Compound; Space group; Case; Theory; Remark; Result
ScVTe₂O₈; No. 14; antisite Te on the vanadium sublattice, at the chemical potential limit most favorable to the defect; r2SCAN+rVV10 with HSE06 band edges; -; "formation energy with Fermi level at valence band top (charge +1) -0.62 eV; formation energy with Fermi level at valence band top (charge 0) 1.70 eV; formation energy with Fermi level at valence band top (charge -1) 3.56 eV; formation energy with Fermi level at valence band top (charge -2) 6.47 eV"
scheelite-type KTcO₄; No. 88; Ba replacing K, at the chemical potential limit most favorable to the defect; r2SCAN with HSE06 band edges; "further charges may be stable; Its formation energy is below zero at every Fermi level, so either the crystal takes up this defect in bulk, or a competing phase that would limit it isn't listed"; formation energy with Fermi level at valence band top (charge 0) -0.59 eV
Ba₄Hf₃O₁₀; No. 139; native Hf interstitial, at the chemical potential limit most favorable to the defect; r2SCAN with HSE06 band edges; -; formation energy with Fermi level at valence band top (charge +2) -0.15 eV
smithsonite (ZnCO₃); -; Cu replacing Zn, at the chemical potential limit most favorable to the defect; r2SCAN with HSE06 band edges; -; formation energy with Fermi level at valence band top (charge 0) 0.20 eV
Ca₂Al₂Hf₂O₉; No. 60; antisite Hf on the Al sublattice, at the chemical potential limit most favorable to the defect; r2SCAN with HSE06 band edges; -; "formation energy with Fermi level at valence band top (charge +1) -3.14 eV; formation energy with Fermi level at valence band top (charge 0) 2.57 eV; formation energy with Fermi level at valence band top (charge -1) 8.41 eV; formation energy with Fermi level at valence band top (charge -2) 14.40 eV; formation energy with Fermi level at valence band top (charge -3) 20.91 eV"
Sr₅Ge₂N₆; No. 15; native N interstitial, in equilibrium with the host's decomposition products; r2SCAN with HSE06 band edges; further charges may be stable; "formation energy with Fermi level at valence band top (charge +3) -0.48 eV; formation energy with Fermi level at valence band top (charge +2) 0.01 eV"
alpha-quartz SiO₂; No. 154; Sn replacing Si, at the chemical potential limit most favorable to the defect; r2SCAN with HSE06 band edges; -; formation energy with Fermi level at valence band top (charge +1) 0.73 eV
BaAl₂O(BO₃)₂; No. 155; Ni replacing Al, at the chemical potential limit most favorable to the defect; r2SCAN with HSE06 band edges; -; "formation energy with Fermi level at valence band top (charge +1) 0.70 eV; formation energy with Fermi level at valence band top (charge 0) 1.48 eV"
UO₂Cl₂; No. 62; S replacing Cl, in equilibrium with the host's decomposition products; r2SCAN with HSE06 band edges; -; formation energy with Fermi level at valence band top (charge +2) 0.23 eV
Mg₄TiN₄; No. 2; native N interstitial, at the chemical potential limit most favorable to the defect; r2SCAN with HSE06 band edges; -; formation energy with Fermi level at valence band top (charge +2) 0.77 eV
Li₅ReO₆; No. 12; native O interstitial, at the chemical potential limit most favorable to the defect; r2SCAN with HSE06 band edges; -; "formation energy with Fermi level at valence band top (charge +3) -0.56 eV; formation energy with Fermi level at valence band top (charge +2) 0.19 eV"
Si₂ON₂; No. 36; Nb replacing Si, at the chemical potential limit most favorable to the defect; r2SCAN with HSE06 band edges; -; "formation energy with Fermi level at valence band top (charge +1) -0.42 eV; formation energy with Fermi level at valence band top (charge 0) 2.89 eV; formation energy with Fermi level at valence band top (charge -1) 7.67 eV; formation energy with Fermi level at valence band top (charge -2) 13.20 eV; formation energy with Fermi level at valence band top (charge -3) 19.58 eV"
Na₂Ba₂UO₂S₄; No. 2; F replacing S, 2i site at (0.32, 0.66, 0.82), under the growth conditions most favorable for the defect; r2SCAN with HSE06 band edges; further charges may be stable; "formation energy with Fermi level at valence band top (charge +1) -0.66 eV; formation energy with Fermi level at valence band top (charge 0) 0.67 eV"
ZnTaO₃F; No. 2; S replacing F, at the chemical potential limit most favorable to the defect; r2SCAN with HSE06 band edges; further charges may be stable; formation energy with Fermi level at valence band top (charge +1) 0.17 eV
scheelite ScVO₄; -; native vanadium interstitial, at the chemical potential limit most favorable to the defect; r2SCAN with HSE06 band edges; further charges may be stable; "formation energy with Fermi level at valence band top (charge +5) -9.21 eV; formation energy with Fermi level at valence band top (charge +1) -0.56 eV"
brannerite-type CdV₂O₆; No. 12; Si replacing vanadium, at the chemical potential limit most favorable to the defect; r2SCAN with HSE06 band edges; -; "formation energy with Fermi level at valence band top (charge +2) 0.42 eV; formation energy with Fermi level at valence band top (charge 0) 2.68 eV; formation energy with Fermi level at valence band top (charge -1) 3.98 eV"
M-LiTa₃O₈; -; W replacing Ta, 8f site at (0.24, 0.09, 0.75), most favorable growth conditions for the defect; r2SCAN with HSE06 band edges; -; "formation energy with Fermi level at valence band top (charge +1) -3.42 eV; formation energy with Fermi level at valence band top (charge 0) 0.75 eV; formation energy with Fermi level at valence band top (charge -1) 5.13 eV; formation energy with Fermi level at valence band top (charge -2) 9.66 eV; formation energy with Fermi level at valence band top (charge -3) 14.45 eV"
TiSnO4; I41md; Al on Sn's site, in the growth that favours it most; r2SCAN with HSE06 band edges; -; "formation energy with Fermi level at valence band top (charge 0) 1.75 eV; formation energy with Fermi level at valence band top (charge -1) 2.44 eV"
ordered Cd₀.₅Zn₀.₅Se; No. 160; native Cd interstitial, at the chemical potential limit most favorable to the defect; r2SCAN+rVV10 with HSE06 band edges; further charges may be stable; "formation energy with Fermi level at valence band top (charge +2) -1.00 eV; formation energy with Fermi level at valence band top (charge +1) 0.66 eV; formation energy with Fermi level at valence band top (charge 0) 2.37 eV"
Ag₂SiO₃; No. 19; Al replacing Si, in equilibrium with the host's decomposition products; r2SCAN with HSE06 band edges; further charges may be stable; formation energy with Fermi level at valence band top (charge 0) 1.03 eV
BiVO₄; No. 60; Si replacing vanadium, at the chemical potential limit most favorable to the defect; r2SCAN with HSE06 band edges; -; "formation energy with Fermi level at valence band top (charge +2) 0.77 eV; formation energy with Fermi level at valence band top (charge -1) 2.55 eV"
Ba₂LaTaO₆; No. 12; W replacing Ta, at the chemical potential limit most favorable to the defect; r2SCAN with HSE06 band edges; further charges may be stable; "formation energy with Fermi level at valence band top (charge +1) -3.39 eV; formation energy with Fermi level at valence band top (charge 0) 0.65 eV; formation energy with Fermi level at valence band top (charge -1) 5.11 eV; formation energy with Fermi level at valence band top (charge -2) 9.84 eV; formation energy with Fermi level at valence band top (charge -3) 15.93 eV"
PrInO₃; No. 62; N replacing O, 8d site (0.2, 0.56, 0.69), growth conditions most favorable to the defect; r2SCAN with HSE06 band edges; -; formation energy with Fermi level at valence band top (charge +2) 0.35 eV
Ba2Sn3O8; C2/m; Nd on Ba's site, in the growth that favours it most; r2SCAN with HSE06 band edges; further charges may be stable; formation energy with Fermi level at valence band top (charge +1) -2.36 eV
AgZn₂GaO₄; No. 121; Al replacing Zn, in equilibrium with the host's decomposition products; r2SCAN with HSE06 band edges; further charges may be stable; formation energy with Fermi level at valence band top (charge +1) -0.32 eV
tetragonal scheelite LuNbO₄; -; antisite Lu on the Nb sublattice, at the chemical potential limit most favorable to the defect; r2SCAN with HSE06 band edges; -; "formation energy with Fermi level at valence band top (charge +1) 2.55 eV; formation energy with Fermi level at valence band top (charge -1) 4.67 eV; formation energy with Fermi level at valence band top (charge -2) 5.79 eV"
SrZn₂O₃; No. 71; Co replacing Zn, at the chemical potential limit most favorable to the defect; r2SCAN with HSE06 band edges; further charges may be stable; "formation energy with Fermi level at valence band top (charge +3) -1.48 eV; formation energy with Fermi level at valence band top (charge +2) -2.04 eV; formation energy with Fermi level at valence band top (charge 0) 0.24 eV"
Sr3GaN3; P63/m; O on N's site, in the growth that favours it most; r2SCAN with HSE06 band edges; further charges may be stable; formation energy with Fermi level at valence band top (charge +1) -0.61 eV
SrHg2O2Cl2; P21/c; Hg on Sr's site, in equilibrium with the phases into which the crystal would decompose; r2SCAN with HSE06 band edges; -; "formation energy with Fermi level at valence band top (charge +1) 0.41 eV; formation energy with Fermi level at valence band top (charge 0) 1.02 eV"
Al5As3S3; Pmm2; Mn on Al's site, site 2h at 0.5 0.18 0.5, in the growth that favours it most; r2SCAN with HSE06 band edges; -; "formation energy with Fermi level at valence band top (charge +1) 1.21 eV; formation energy with Fermi level at valence band top (charge 0) 1.24 eV"
ordered Cd₀.₂Zn₀.₈O; No. 119; Al replacing Zn, 4e (0, 0, 0.39), under optimal growth conditions for forming this defect; r2SCAN with HSE06 band edges; further charges may be stable; formation energy with Fermi level at valence band top (charge 0) -0.05 eV
Sr₂LaGaO₅; No. 69; antisite Ga on the La sublattice, at the chemical potential limit most favorable to the defect; r2SCAN with HSE06 band edges; -; formation energy with Fermi level at valence band top (charge +1) 0.70 eV